Calculated properties

compound & case & functional & remark & log₁₀ of the uptake-rate ratio of oxidized Cu to SiO2 at 150 °C \\
\hline
Cu2O(100) at a bridging OH coverage of 5.6 nm⁻² (a proxy for the native oxide on Cu) versus amorphous SiO2 at a surface OH coverage of 4.1 nm⁻² & initial uptake of tricarbonyl(trimethylenemethane)ruthenium after the inhibitor butanethiol (100 Pa; a layer with a one-molecule gap in each cell wherever it stays), partial pressure of the precursor: 10 Pa & transition-state theory on r2SCAN+rVV10 (no better than guessing on published processes) & this method missed its lab check on sticking probabilities; first steps on ideal surfaces, not a film's selectivity; one patch of a glass that a learned potential made; the reference surface relaxed to a lower form; the slab has a lower form; this approach missed its lab check on selectivity; uptake on oxidised Cu may be too low & -37.1 \\